Computed values

Task: estimate the r2SCAN+rVV10 result for a self-trapped hole in Au2(SeO3)2(SeO4) (space group Cmc21).
Answer: EST 0.29 eV, Et − Ev 1.30 eV and lattice distortion energy 1.01 eV

Q: What does r2SCAN meta-GGA give for the (010) surface of Cu2ZnSiSe2S2 (space group Fmm2) (ending in half a plane of Cu over Se)?
A: The isotropic surface stress f (tensile positive) is 0.4 N/m.

Q: What does HSE06 hybrid DFT give for VAlSbO6 (100) (space group P4_2nm) (outermost layer 3 O, subsurface AlVSb, from the bulk band edges)?
A: The electron affinity χ is 5.5 eV.

Task: estimate the r2SCAN with HSE06 band edges result for a substitutional Cl impurity at the O site (ClO) in M-yttrium tantalate (space group C2/c) (site 8f at 0.16 0.29 0.66, in the growth that favours it most) (remark: further charges may be stable).
Answer: formation energy at the VBM for charge state +1 -1.66 eV, formation energy at the VBM for charge state 0 2.60 eV and formation energy at the VBM for charge state -1 7.38 eV